Calculated properties

As2BaLi2 in I4/mmm by r²SCAN => computed smallest direct gap 0.838 eV
ordered Ba0.2Ca0.8Te in C2/m by AK13 => hole mass (harmonic mean over directions) 0.518 m_e
HgP2 in P43212, (001) facet, 9.8 Å slab by GGA-PBEsol => electron affinity 3.6 eV
Mo6Ni7 in R-3m by r²SCAN => volume 13 Å³ per atom
lanthanum stannate pyrochlore by PBEsol+D3(BJ) => computed widest gap near the Fermi level 2.930 eV, computed gap between filled and empty levels 2.930 eV; vs observed: band gap 4.3 eV (pyrochlore)
BaCo2N2, (101) film, about 8 Å thick (on the ordered crystal's own axes), with Cu for the outermost Co by HSE (remark: doubtful) => electron affinity 2.3 eV
CN3Zr4 in P-3m1, (11-20) facet, 4.8 Å slab by HSE => computed band gap 0.0 eV
AsCaIn in P4/nmm by GGA-PBEsol (remark: without LO-TO splitting) => highest zone-center phonon 215 cm⁻¹
PtRh4Ta5 in P4/mmm by GGA-PBEsol => elastic constant C33 436.7 GPa, elastic constant C44 132.0 GPa, Poisson's ratio (Hill average) 0.327, longitudinal speed of sound in a polycrystal 4.963 km/s, transverse speed of sound in a polycrystal 2.516 km/s, elastic Debye temperature 336.9 K
Sc2Ta5VRu8 in I4/mmm by PET-OMat-S (machine-learned potential) => bulk modulus 217 GPa
BaCu4O4 in P4/nbm, La substituting for Ba, 1 in 4 by HSE => net spin moment of the cell 7 μB, largest spin moment on one atom 0.455 μB
GaRhSe3 in P21/m, sheet, 3L by HSE06+D3 => ionization energy 6.1 eV
BaO6PbSnTi in Pmmm by r²SCAN+rVV10 => formation energy -2.6 eV per atom
Nb5W3 in P4/mmm, (110) surface, 4.5 Å film by HSE => work function 4.6 eV
MoReS8V2 in Pmm2 by r²SCAN => density of states within about 0.4 eV of the Fermi level 0.286 states/eV per atom
AuNb7 in P4/mmm, Nb-site Ti (Ti_{Nb}) (site 3 of 3), 1/28 substitution by GGA-PBEsol => density of states within about 0.4 eV of the Fermi level 0.891 states/eV per atom